Calculated properties

1. monoclinic CdSb$_{2}$O$_{4}$ (C2/m, monoclinic), (100) slab: r²SCAN+rVV10 depth of the valence band maximum below the vacuum level in semilocal DFT 5.08 eV, χ (semilocal DFT) 2.32 eV
2. Tl2WSe4 (C222), (001) surface: r²SCAN+rVV10 depth of the valence band maximum below the vacuum level in semilocal DFT 5.26 eV, χ (semilocal DFT) 4.29 eV